Calculated properties

When the Mn-H pair (Mn on Mo's site and interstitial H) in Mo (Im-3m) (108-site supercell) is calculated with DFT (r2SCAN), the Mn–H distance in the lowest-energy configuration found is 1.75 Å.

We ran rev-vdW-DF2//r2SCAN+rVV10 on the reaction HI(g) → I(surface) + 1/2 H2(g) on I adsorbed on clean Si(100)-p(2×2) with tilted dimers, 6.8 atoms/nm² (1.18 nm² surface cell) (remark: r2SCAN+rVV10 missed its lab check on metals) and found that its ΔEr averaged over coverage from 0 to this value is -1.74 eV.

When a single Nb adatom at a close-packed step of V(110) is calculated with r2SCAN+rVV10 (remark: this method missed its lab check on metal adatoms), the adatom binding energy at the foot of the step, relative to the free atom (negative if bound) is -6.376 eV.

When an O atom (of a hydroxyl; neighbours In at 2.25 Å (which has 5 O), In at 2.27 Å (5 O), In at 2.51 Å (7 O); H at 0.979 Å; 0.98 Å from the defect) at interstitial H (charge +1; as a hydroxyl; nearest metals Zn at 2.5 Å, In at 2.5 Å, In at 2.8 Å, In at 2.9 Å and Ga at 2.9 Å) in amorphous In-Ga-Zn-O (In:Ga:Zn = 3:1:2) is calculated with HSE06 ΔSCF on r2SCAN geometries (remark: a learned potential made the glass; without the cell's charged background, about 0.2 eV higher per unit of positive charge), the O 1s XPS binding energy shift vs. the mean over O atoms in the defect-free film is 1.50 eV.

When a C atom (bonded to H and 2 N; C-N 1.32 to 1.34 Å) of intact adsorbed 1,2,4-triazole on adsorbate-free Co (0001) facet (adsorbed at an areal density of 1.19/nm²) is calculated with r2SCAN on r2SCAN+rVV10 geometries, the atoms-in-molecules (AIM) charge on C in the ground state is 1.07 e and the ground-state spin moment on the carbon atom is -0.01 μB.

We ran optB86b-vdW on r2SCAN geometries on Be on Ta's site in TaB2 (P6/mmm) (remark: not checked against measurements) and found that its solution energy of Be relative to bulk Be and bulk Ta is 1.85 eV.

We ran ωB97M-V/C-PCM//B3LYP-D4 on the aqueous oxidation of the Si-H bond of SiH(CH3)2-H (a cluster model of hydrogen-rich SiC or SiCO) by peracetic acid (single-step oxidation in 1 M etchant, 3 extra water molecules treated explicitly) (remark: this method missed its lab check; the change with temperature is unreliable; B3LYP-D4 and ωB97M-V disagree, so the saddle may be misplaced; probably too high, as this functional overestimates saddles with a long O-O bond) and found that its log10 of the pseudo-first-order Eyring rate constant per bond in s⁻¹ at 80 °C and 1 mol/L etchant is -9.7.

When Pd_Ga in zinc-blende GaAs (charge -1, spin 1, about C3v symmetry, nucleus: As with 3 Ga at 2.41 Å and 1 Pd at 2.46 Å, 2.46 Å from the atom with the most spin) is calculated with PBEsol on HSE06 geometries (remark: the ground state is unsure; sensitive to the k-mesh), the ⁷⁵As nuclear quadrupole coupling constant is -72.2 MHz and the site spin magnetisation (Voronoi-cell integration) is 0.031 electrons.

When the gas-phase dissociative ionization e⁻ + In(NMe2)2 → In(NMe2) + NMe2⁺ (rearranged) + 2 e⁻ is calculated with CCSD(T)//ωB97X-D3(BJ) (remark: not checked against measurements), the reaction threshold energy from thermochemistry at 0 K is 6.38 eV.

When Zn at the coincidence interface of Rh(111) with Si-terminated 3C-SiC(111) (one solute atom per 0.75 nm², matched at 4:3 surface cells, rotated by 30°, SiC strained by 0.7% and 0.7%) is calculated with DFT (r2SCAN) (remark: this method missed its lab check; an idealized interface, with no sites tried inside the SiC; the conductor would break within itself first; includes a transfer of charge that parted faces wouldn't have), the Rice-Wang strengthening energy per solute atom (positive = strengthening, negative = embrittling), solute remaining on the SiC surface is 0.14 eV and the areal change in work of separation caused by the solute (negative if embrittling), solute on the SiC fracture surface is 0.03 J/m^2.

We ran ωB97M-V/SMD//B3LYP-D4 on the third TS of the aqueous Sn(OH)3-OSn(OH)3 + H3PO4 reaction (Sn-O bond-breaking pathway, cluster model of SnO2) (no further explicit waters, etchant at 1 mol/L, a path on which the metal first binds the new group; at this point: Sn-O breaks) and found that its WBI of the Sn–O bond to the leaving group is 0.34, its IAO charge on the central Sn atom is 1.98 e and its IAO charge on the leaving O is -0.84 e.

When randomly distributed Mn_Ru substitutional defects in Ru (P63/mmc, no. 194) (3.1 defects per 100 lattice sites, initialized ferromagnetically) is calculated with DFT (PBEsol), the magnetic moment magnitude averaged over atoms is 0.01 μB and the maximum magnitude of the on-site magnetic moment is 0.46 μB.

We ran r2SCAN ΔSCF on r2SCAN+rVV10 geometries on a Cl atom (bonded to Si of the surface) of the adsorbed product of the step SiCl3* → SiCl2* + Cl* (earlier: Si2Cl6 dissociates at its bond to SiCl3; SiCl3 = trichlorosilyl) on clean β-Si3N4(0001) surface (adsorbed at an areal density of 0.67/nm²) (remark: not checked against measurements; the surface is metastable, as it has a lower form; the product may have lower forms) and found that its Cl 2p3/2 binding energy shift relative to Cl bonded to Si in gas-phase Si2Cl6 is -2.10 eV, its Cl 2p3/2 CLS in the initial-state approximation, relative to Cl bonded to Si in isolated Si2Cl6 molecules is -1.09 eV and its screening contribution to the Cl 2p3/2 binding energy shift with respect to Cl bound to Si in gaseous Si2Cl6 is -1.01 eV.

When the band of the bend of OH bonded to Hf (one mode per cell) at the reacting site after the step O-HfCl(OH)2* + H2O → O-Hf(OH)3* + HCl (earlier: HfCl4 binds at O-H and loses Cl as HCl, then H2O replaces the grafted group's Cl with OH, releasing HCl (twice)) on α-cristobalite SiO2(101) with 4.9 single silanols per nm² (1.6 nm² cell) is calculated with r2SCAN+rVV10 (remark: such values missed their lab check in r2SCAN+rVV10; the product may have lower forms; less sure, as it couples to atoms that were held), the band position (harmonic approximation) is 744 cm-1.

When the reaction of Ga(CH3)F2 with HF to form GaF3 and CH4 in the gas phase is calculated with transition-state theory with Eckart tunneling on PBE0-D3(BJ)//ωB97X-D3(BJ) (remark: the same calculation in ωB97M-V missed its lab check on rates), the log₁₀[k∞(100 °C)/(cm³ molec⁻¹ s⁻¹)] is -19.3, the log₁₀[k∞(200 °C)/(cm³ molec⁻¹ s⁻¹)] is -18.1, the log₁₀[k∞(300 °C)/(cm³ molec⁻¹ s⁻¹)] is -17.2 and the log₁₀[k∞(400 °C)/(cm³ molec⁻¹ s⁻¹)] is -16.5.

We ran r2SCAN+rVV10 with HSE06 band edges on Co on Ge's site in Ge4Se3S (P-1) (an ordered alloy, on the 2i site with 1 S + 2 Se neighbours at a mean 2.53 Å, in the growth that favours it most, with chemical potentials relative to the elements of -0.9 eV for Co and 0 eV for Ge) (remark: not checked against measurements) and found that its E_f(q = 0, EF = E_VBM) is 1.53 eV, its E_f(q = -1, EF = E_VBM) is 2.17 eV and its formation energy ΔEf with the Fermi level at the center of the bandgap is 1.44 eV.

When an I atom (bonded to Hf, and to Hf of the surface) of intact adsorbed HfI4 on monoclinic HfO2 (-111) surface after fluorination (18.3 × 10¹⁴ F atoms/cm²) (adsorbed at an areal density of 0.76/nm²) is calculated with HSE06 ΔSCF on r2SCAN+rVV10 geometries (remark: not checked against measurements; the surface is metastable, as it has a lower form; at best metastable, as a reacted form is lower; a bond of the surface opens), the I 3d5/2 binding energy shift relative to I bonded to Hf in gas-phase HfI4 is -0.82 eV.

When the second transition state in the aqueous cleavage of the Si-O bond of Si(OSiH3)(OH)2-OH (a cluster model of SiO2) by HO2⁻ (keeping its O-O bond) (3 further explicit waters, etchant at 1 mol/L, associative path; at this point: Si-O breaks and H transfer) is calculated with B3LYP-D4/C-PCM, the distance between the central Si and the leaving O is 2.195 Å and the modulus of the imaginary frequency ωi is 170 cm-1.

We ran hybrid DFT (HSE06) on F_O-H_i in C-type Y2O3 (charge -1, spin 1/2, about C1 symmetry, nucleus: Y with 6 O at 2.24 to 2.38 Å, 3.66 Å from the atom with the most spin) (remark: hardly checked against measurements for such a metal; the orbital term is left out, and may be large; the isotropic part lacks core polarization) and found that its A_iso(⁸⁹Y) is -23.8 MHz and its ⁸⁹Y dipolar hyperfine coupling constant T (A∥ = A_iso + 2T) is -3.09 MHz.

When the reaction Si-CH3 + H2S → Si-SH + CH4 of one molecule with one Si-CH3 bond in low-k organosilicate glass (SiCOH) with a 1:3 CH3:Si ratio (Si30C10O55H30 supercell) (single site chosen for a low-energy product: bond length 1.84 Å, Si under attack with 3 O and 1 C neighbors, departing C with 3 H and 1 Si neighbors and angles to the bond of 110°, 111° and 112°) is calculated with r2SCAN+rVV10 (remark: barely checked against measurements; the glass is a bond-switching model; probably about 0.2 eV too low, to judge by coupled cluster on molecules), the ETS (vs. free gas + empty glass) is 2.19 eV and the reaction barrier measured from the molecule's most stable state beside the bond is 2.63 eV.

When Bi_Ta in Ta4N3 (I4/mmm, no. 139) (ordered-vacancy NaCl-type structure, most stable of the symmetry-inequivalent sites) is calculated with optB86b-vdW on r2SCAN geometries (remark: not checked against measurements), the solution energy of Bi relative to bulk Bi and bulk Ta is 5.61 eV.

We ran r2SCAN+rVV10//rev-vdW-DF2 on the reaction SiCl4* → SiCl3* + Cl* on Si-terminated CoSi2(111) precovered with 3.4 acac per nm² (1.49 nm² cell, acac: acetylacetonate) (remark: the same calculation in rev-vdW-DF2 missed its lab check on clean surfaces' barriers; the surface itself rearranges; the layer rearranges into a lower form than its reference; the layer has a lower arrangement that the search missed; the barrier may be too high, as the path starts above the reactants' lowest state; counts from the reactant's rearranged layer; the top may be too high, as its layer is in a higher form than the reactant's; the barrier may be too low, as DFT didn't follow the whole path) and found that its activation energy from the adsorbed reactant is 2.32 eV.

We ran r2SCAN-D4//ωB97X-D3(BJ) on the reactant complex of the gas-phase abstraction Sc(MeCp)3 + CH3 → Sc(cyclo[C(CH2)CHCHCHCH])(MeCp)2 + CH4 (doublet spin state) (remark: not checked against measurements) and found that its relative enthalpy ΔH at 298 K (isolated reactants taken as zero) is -10.0 kJ/mol.

When one NO molecule in a-SiO2 with OH:Si = 1:6 (Si36O75H6 cell) (at the migration bottleneck of one glass model, centred 1.18 Å from the nearest atom before gas insertion, tightest contact 2.03 Å from guest O to host H) is calculated with r2SCAN+rVV10 (remark: not checked against measurements; the glass is a bond-switching model; the search can miss sites where the gas takes an electron or reacts; what the saddle joins is unconfirmed; the top is approximate, as no saddle converged), the bottleneck energy of the easiest permeation path through the glass, relative to the permeant in vacuum is 0.47 eV, the diffusion barrier (highest point on the lowest-barrier path through the glass, relative to the lowest-energy site) is 0.83 eV and the ZPE-corrected minus uncorrected permeation barrier is 0.04 eV.